At the r²SCAN level, Ir2La3Pt2Si4 [#71] shows a total DOS at the Fermi energy calculated with SOC of 0.59 per eV per atom and a spin-orbit-corrected cohesive energy E_coh of 6.03 eV atom⁻¹.
According to r²SCAN, Ga4O9Sr3 [#2] has a ratio of bulk modulus to shear modulus of 2.58, a longitudinal elastic wave velocity (v_l) of 5.13 km s⁻¹, a transverse elastic wave velocity v_t of 2.60 km s⁻¹, an average speed of sound of 2.91 km s⁻¹, a Debye characteristic temperature of 350 K and a κ_min of 0.94 W/m-K.